DFT results

| Compound | Space group | Case | Theory | Remark | Result |
|---|---|---|---|---|---|
| polar orthorhombic HfO2 | Pca2_1, orthorhombic | magnesium–vacancy defect pair (MgHf–VO) | r2SCAN | the host may rearrange around Mg_Hf–v_O(+2) | metastable E(+/2+) - E_VBM 0.49 eV |
| monoclinic ZrO2 | - | oxygen self-interstitial (O_i) | r2SCAN | - | metastable E(+/2+) - E_VBM 0.15 eV; metastable E(0/+) - E_VBM 0.32 eV; metastable E(−/0) - E_VBM 2.01 eV; metastable E(2−/−) - E_VBM 1.32 eV |
| bixbyite In2O3 | Ia-3 | C on O's site next to interstitial H | HSE06 | the host may rearrange around C_O–H_i(+3) | metastable E(3+/4+) - E_VBM 1.35 eV; metastable E_CBM - E(3+/4+) 1.25 eV; metastable E(2+/3+) - E_VBM 2.37 eV; metastable E_CBM - E(2+/3+) 0.23 eV |
| corundum (Al2O3) | - | carbon–zinc defect pair (CAl–ZnAl) | r2SCAN | C_Al–Zn_Al(-6) has rearranged away from the named sites; the host may rearrange around C_Al–Zn_Al(-6); C_Al–Zn_Al(-6) may not be converged | metastable E(6−/5−) - E_VBM 5.53 eV |
| hafnium zirconium oxide (HfZrO4) | Pc, monoclinic | fluorine–silicon defect pair (FO–SiHf), ordered mixed crystal | HSE06 | - | metastable E(0/+) - E_VBM 5.28 eV; metastable E_CBM - E(0/+) 0.30 eV; metastable E(−/0) - E_VBM 4.77 eV; metastable E_CBM - E(−/0) 0.82 eV |
| monoclinic Ga2O3 | - | beryllium–carbon defect pair (BeGa–CO) | HSE06 | Be_Ga–C_O(+5) has rearranged away from the named sites; Be_Ga–C_O(+5) may not be converged | metastable E(4+/5+) - E_VBM 2.94 eV; metastable E_CBM - E(4+/5+) 1.24 eV |
| indium gallium zinc oxide (InGaZnO4) | P2/m, monoclinic | nitrogen-on-oxygen substitution (NO), ordered mixed crystal | PBE0 | N_O(+4) may not be converged | metastable E(3+/4+) - E_VBM 1.85 eV |